Simulation summary

Compound & System & Functional & Remark & G(INT2, adduct) − G(separated reactants) at 25 °C [kJ/mol] \\
\hline
aqueous cleavage of the Si-O bond of Si(OH)$_3$-OPO(OH)$_2$ (a cluster model of phosphosilicate glass) by HF together with H$_3$O⁺ & 3 further explicit waters, etchant at 1 mol/L, its parts already together, associative path & r2SCAN-D4/SMD//B3LYP-D4 & this method missed its lab check & -20.6 \\